When the band of the Si-O stretch of OH bonded to Si (mixed with the bend of OH bonded to Si; motion of the slab's own bonds; 8 modes per cell) at the reacting site before the step O-H* + HfBr4 → O-HfBr3* + HBr on α-cristobalite SiO2(101) with 4.9 single silanols per nm² (1.6 nm² cell) is calculated with rev-vdW-DF2 (remark: such values missed their lab check in r2SCAN+rVV10), the harmonic wavenumber (intensity-weighted mean) is 899 cm-1.